First-principles data

[r²SCAN] CoPd3Ge2Si2 (Pm): density of states within about 0.2 eV of the Fermi energy = 0.278 states/eV per atom
[PBE] GeNi₃Pd₃Si₂ (P6̄), (0001) biaxial strain, ε = +1.6%: density of states within about 0.2 eV of the Fermi energy = 0.240 states/eV per atom
[GFN1-xTB (tight binding)] GeSi3C4 (R3m) (remark: doubtful: it relaxed to a cell whose proportions differ from the given one's by over 8%): density of states within about 0.2 eV of the Fermi energy = 0.133 states/eV per atom
[PBEsol] Mn2Co2N (Cmmm), +1.5% uniaxial strain along [100]: density of states within about 0.2 eV of the Fermi energy = 0.775 states/eV per atom, spin polarization ratio near the Fermi energy = 19.20 %, largest atomic spin magnetic moment = 2.543 μ_B, total energy per atom referenced to zero strain = 1.097 meV atom⁻¹, uniaxial stress σ (positive in tension) = 2.261 GPa
[LDA] AlTi (Pm3̄m), fixed TiCu cell: density of states within about 0.2 eV of the Fermi energy = 0.977 states/eV per atom, average electron speed at the Fermi level = 3.008 10⁵ m/s
[PBE] Nb₂O₆PbTa (Amm2): density of states within about 0.2 eV of the Fermi energy = 0.260 states/eV per atom
[r2SCAN+rVV10] Ag (Fm-3m): density of states within about 0.2 eV of the Fermi energy = 0.254 states/eV per atom, average electron speed at the Fermi level = 14.76 10⁵ m/s, VRH shear modulus G = 33.83 GPa, isotropic Young's modulus in the Voigt–Reuss–Hill (VRH) scheme = 92.27 GPa, C11 = 136.6 GPa, C12 = 100.9 GPa [expt.: shear modulus 30.3 GPa (fcc), Young's modulus 82.7 GPa (fcc), C11 119 GPa (single crystal), C12 93 GPa (single crystal, 300 K)]
[WC] CoPdSi₄ (R3̄m), at 10 GPa: density of states within about 0.2 eV of the Fermi energy = 0.172 states/eV per atom
[RPBE] AgGaSi (F4̄3m): density of states within about 0.2 eV of the Fermi energy = 0.295 states/eV per atom, average electron speed at the Fermi level = 9.110 10⁵ m/s
[r²SCAN] N₃Ti₂Zr (Immm), (001) biaxial strain, ε = -3%: density of states within about 0.2 eV of the Fermi energy = 0.399 states/eV per atom, total energy per atom referenced to zero strain = 36.17 meV atom⁻¹, average in-plane normal stress (+ tensile, − compressive) = -19.01 GPa
[PBEsol] OTi (Pm3̄m): density of states within about 0.2 eV of the Fermi energy = 0.834 states/eV per atom, total-energy difference E − E_C2/m = 86.28 meV atom⁻¹
[PBEsol] MnTe₂Zn (P3̄m1): density of states within about 0.2 eV of the Fermi energy = 0.579 states/eV per atom, average electron speed at the Fermi level = 4.215 10⁵ m/s, spin polarization ratio near the Fermi energy = 0.76 %, largest atomic spin magnetic moment = 3.841 μ_B